First-principles data

formula	case	method	minimum As–Te interatomic distance in charge state +1 [Å]	As off-site displacement, q = +1 [Å]	minimum As–Te interatomic distance in charge state 0 [Å]	As off-site displacement, q = 0 [Å]	minimum As–Cd interatomic distance in charge state -1 [Å]	As off-site displacement, q = -1 [Å]
zinc-blende CdTe	point defect As(Cd)	HSE06	2.73	0.09	2.74	0.79	2.67	1.04